Calculated properties

We ran PET-OMat-S (machine-learned potential) on the Zr(W) defect in Nb5WC3 (P3m1, #156) (1 in every 4 substituted) and found that its substitution energy E_sub is -0.91 eV. When the As(Si) defect (site 3 of 4) in Pt3Ni3Ge2Si4 (Pmm2, #25) (1 in every 16 substituted) is calculated with optB88-vdW (remark: doubtful: it includes the strain energy of another functional's geometry), the substitution energy E_sub is 0.76 eV.